DFT results

gaseous CdH by PBE0-D3(BJ) => r(Cd-H) between the central atom and the ligand 1.769 angstrom, central Cd atomic charge from intrinsic atomic orbitals 0.52 e, Bader charge of the central Cd atom 0.29 e